{"formula": "body-centered cubic Ag", "xc": "DFT-LDA", "crystallographic density Dx [g/cm3]": 11.09, "mean NN distance [Å]": 2.758, "unit cell dimension a [Å]": 3.185, "mean distance between the silver site and the 8 closest atoms [Å]": 2.758, "experiment": "Ag (cubic close-packed, Fm-3m): density 10.5 g/cm³"}
{"formula": "PdTeSe", "sg": "C2/m, #12", "case": "-0.75% uniaxial strain parallel to [010]", "xc": "DFT (PBE)", "distance from palladium to the furthest atom in its first coordination sphere [Å]": 2.704, "average lateral strain [%]": 0.268}
{"formula": "SnInCu3Ni3", "sg": "Pmm2, #25", "case": "cell parameters taken from Ni3Au3InSn", "xc": "r2SCAN meta-GGA", "N(E) within ~0.2 eV of EF [states/eV per atom]": 0.742, "spin polarization P close to the Fermi level [%]": -34.47, "max. atomic spin moment ms [Bohr magnetons]": 0.608}
{"formula": "In2SeS", "case": "sheet", "xc": "HSE06@PBE", "theoretical Eg^dir [eV]": 2.284}
{"formula": "Zn3PSb", "sg": "P3m1, #156", "case": "pressurized to 2 GPa", "xc": "MACE-MPA-0 (machine-learned potential)", "average volume per atom [Å³/atom]": 19.3}
{"formula": "ordered In0.75Al0.25P", "sg": "I212121, #24", "xc": "HSE03", "remark": "doubtful: it includes the strain energy of another functional's geometry", "E − E(P-4m2 ordering) [meV per atom]": -5.755}
{"formula": "InGa5P3As3", "sg": "Pm", "xc": "DFT (PBEsol)", "theoretical Eg^dir [eV]": 0.732}
{"formula": "SnPbCs4Se6", "sg": "Cm, #8", "case": "biaxially strained by +3% in the (001) plane", "xc": "DFT-LDA", "average volume per atom [Å³/atom]": 38.5}
{"formula": "ordered Ga0.5Al0.5Sb", "sg": "F-43m, #216", "xc": "PBE+D3", "theoretical E_gap [eV]": 0.19}
{"formula": "T2-phase NbNaO3", "case": "biaxially strained by +1% in the (110) plane", "xc": "DFT (PBE)", "unit cell dimension a [Å]": 5.560, "c-axis lattice parameter [Å]": 4.022, "crystallographic density Dx [g/cm3]": 4.377, "mean NN distance [Å]": 2.114, "shortest bond length from Na to its first coordination sphere [Å]": 2.577, "distance from sodium to the furthest atom in its first coordination sphere [Å]": 3.078, "experiment": "unstrained NbNaO3 (lueshite, Pbcm): density 4.575 g/cm³ (X-ray density); unstrained NbNaO3 (phase II, tetragonal, P4/mbm): a = 5.564, c = 3.943 Å (873 K)"}
{"formula": "AuPAsI", "sg": "Pmm2", "xc": "DFT (PBEsol)", "N(E) within ~0.2 eV of EF [states/eV per atom]": 0.464, "⟨vF⟩ [10⁵ m/s]": 7.350}
{"formula": "Sb4SeTe5", "sg": "R-3m", "xc": "PET-OMat-S+D3(BJ) (machine-learned potential)", "lowest optical phonon frequency at Γ (imaginary shown as negative) [1/cm]": 22.39}
{"formula": "La2ZnO4", "sg": "I4/mmm, #139", "xc": "MACE-MPA-0+D3(BJ) (machine-learned potential)", "average volume per atom [Å³/atom]": 13.7}
{"formula": "ZrGeS3Se", "sg": "P3m1", "xc": "DFT-LDA", "N(E) within ~0.2 eV of EF [states/eV per atom]": 0.121}
{"formula": "NbTiGe4", "sg": "F222, #22", "case": "pressurized to 10 GPa", "xc": "PET-OMAD-S (machine-learned potential)", "average volume per atom [Å³/atom]": 14.7}
{"formula": "ordered CuGa0.5Al0.5Te2", "sg": "I-4, #82", "xc": "PET-OMat-S (machine-learned potential)", "ΔHf [eV atom⁻¹]": -0.31}